Computed values

ScIrSn (P63/mmc) by DFT-r2SCAN => volume 18.5 Å³/atom
Pt2Ag2Au3 (#12) by DFT-r2SCAN => volume 16.7 Å³/atom
La2RhAl3 (#194) by DFT-r2SCAN => volume 21.2 Å³/atom
ThTeO5 (#15) by DFT-r2SCAN => volume 14.8 Å³/atom
Sc6Mg5Ga (#65) by DFT-r2SCAN => volume 22.3 Å³/atom
LaPdPtIn (#187) by DFT-r2SCAN => volume 22.1 Å³/atom
Pt7SnSi2 (I4/mmm) by DFT-r2SCAN => volume 15.8 Å³/atom
KBiCdCl6 (P-31c) by r2SCAN+rVV10 => volume 30.2 Å³/atom